First-principles data

## YLuTa2O8 [I-4]
revTPSS results
remark: doubtful: it includes the strain energy of another functional's geometry
formation energy: -3.23 eV/atom